Calculated properties

According to r2SCAN, Cs$_2$F$_5$KPb (space group I4mm, tetragonal) has a formation energy of -2.78 eV atom⁻¹.

According to HSEsol, Li2CdAl2Te5 (space group P1) has a calculated band gap of 2.84 eV.

At the r2SCAN+U level, Cs$_3$NiO$_5$Si (space group P2$_1$/m, monoclinic) (remark: the magnetic order is undecided) shows a maximum local magnetic moment of 0.83 Bohr magnetons, a μ_0M_s of 0.05 T and a lowest energy among non-FM spin configurations, referenced to FM of 0.0 meV per magnetic atom.

At the PBE level, Rb$_2$Se (space group P4$_2$/mnm, tetragonal) shows a magnetic moment per atom of 0.00 μ_B/atom.

At the r2SCAN level, LaPtZn$_2$ (space group Cmcm, orthorhombic) (nonmagnetic calculation) shows a formation energy of -0.77 eV atom⁻¹.

At the r2SCAN+rVV10 level, KORb (space group P4/nmm, tetragonal) shows a magnetic moment per atom of 0.00 μ_B/atom.

At the r2SCAN level, BaPdS2 (space group Cmcm) shows a cell volume per atom of 25.9 Å³ per atom.

Measurements on LiAlSiO4 (eucryptite) find a formation enthalpy of -2115 kJ/mol (298 K). At the r2SCAN+D4 level, LiAlSiO4 (space group I-4) shows a formation energy of -3.02 eV atom⁻¹.

Measurements on CoF3 (rhombohedral) find a Néel temperature of 460 K (G-type). According to r2SCAN+U fit to orders, Monte Carlo, CoF$_3$ (space group C2/c, monoclinic) has a T_N (fit to magnetic configurations) of 373 K.

According to r2SCAN+rVV10, La8(CN2)11I2 (space group C2/m) has an elastic shear modulus of 33 GPa and a Young's modulus of elasticity of 86 GPa.

According to PBE, Ca$_2$PtSn (space group F$\bar{4}$3m, cubic) has a magnetic moment per atom of 0.00 μ_B/atom.

At the r2SCAN level, Cs$_2$F$_5$HgRb (space group Pmc2$_1$, orthorhombic) shows a magnetic moment per atom of 0.00 μ_B/atom.

According to r2SCAN, AsCdF$_7$ (space group Pmma, orthorhombic) (nonmagnetic calculation) has a cell volume per atom of 15.1 Å³ per atom.

According to r2SCAN+rVV10, Bi$_3$Cd$_4$Cs (space group P4/mmm, tetragonal) has a magnetic moment per atom of 0.00 μ_B/atom.

According to r2SCAN, BLuNi$_4$ (space group P6/mmm, hexagonal) has an elastic shear modulus of 86.6 GPa and a Young's modulus of elasticity of 225 GPa.

According to r2SCAN, C$_4$MoNbTiV (space group P3m1, trigonal) has a calculated band gap of 0.00 eV.